DFT results

tetragonal GePd8 (I4/mmm), neutral point defect v_Pd (next to 1 Ge and 11 Pd), in the palladium-rich limit, using a cell of 27 atoms; vdW-DF2 (remark: doubtful: it includes the strain energy of another functional's geometry); formation energy -0.1 eV
tetragonal Cu4LaP3 (P4/mmm), neutral point defect v_Cu, 32-atom cell, chemical potentials of the pure elements; SevenNet-l3i5 (machine-learned potential); formation energy 0.6 eV
In7As3Sb4 (Cm), neutral In-on-As antisite (site 2 of 3), 42-atom cell, from the pure elements; DFT (PBEsol) (remark: doubtful); formation energy 1.6 eV
tetragonal AgAl7La2 (P4mm), neutral point defect v_Al (site 4 of 5), 40-atom cell, chemical potentials of the pure elements; PET-OMAD-S (machine-learned potential); formation energy 0.7 eV
Rb2ScAgF6 (Fm-3m), neutral Ag-on-Rb antisite, 30-atom cell, from the pure elements; r2SCAN meta-GGA (remark: doubtful: the cell's symmetry or starting geometry may have kept it from a lower structure); formation energy 4.8 eV
triclinic Mo3TaW5 (P-1), neutral point defect v_Mo (site 1 of 4), 36-atom cell, chemical potentials of the pure elements; DFT (PBEsol); formation energy 4.1 eV
TiVCSi (Pmm2), neutral Ti vacancy (4-fold site), 32-atom cell, from the pure elements; DFT (PBEsol); formation energy 3.7 eV
monoclinic AlGa5NP5 (Pm), neutral point defect v_Ga (site 5 of 5), 24-atom cell, chemical potentials of the pure elements; PET-OMat-S (machine-learned potential); formation energy 4.1 eV
cubic NbRuTa2 (Fm-3m), neutral point defect v_Nb, 32-atom cell, chemical potentials of the pure elements; SevenNet-l3i5 (machine-learned potential); formation energy 1.8 eV
cubic IK2LaO6 (Fm-3m), neutral point defect I_i, 40-atom cell, chemical potentials of the pure elements; DFT (PBEsol); formation energy 5.3 eV
monoclinic ordered In0.6Ga0.4P0.2As0.8 (Cm), neutral point defect Ga_In (next to 2 As and 2 P), 30-atom cell, chemical potentials of the pure elements; DFT-LDA (remark: doubtful: it includes the strain energy of another functional's geometry); formation energy 0.0 eV
orthorhombic MnSn4 (Fmmm), neutral point defect Mn_i, in the manganese-rich limit, using a cell of 30 atoms; DFT-LDA (remark: doubtful: it includes the strain energy of another functional's geometry); formation energy 0.4 eV
triclinic Ge6STe5 (P1), neutral point defect Li_i, 24-atom cell, chemical potentials of the pure elements; WC (remark: doubtful: it includes the strain energy of another functional's geometry); formation energy -0.4 eV
tetragonal As5Ga6P (P-4m2), neutral point defect P_As (site 2 of 3), 24-atom cell, chemical potentials of the pure elements; OFR2; formation energy -0.1 eV
tetragonal CuGaTa4 (P4/mcc), neutral point defect Cu_Ga, 24-atom cell, chemical potentials of the pure elements; r2SCAN meta-GGA; formation energy 0.9 eV
monoclinic ordered Ga0.25Al0.75As0.625Sb0.375 (Cm), neutral point defect v_Ga (next to 2 As and 2 Sb), 32-atom cell, chemical potentials of the pure elements; PET-OMat-S (machine-learned potential); formation energy 2.6 eV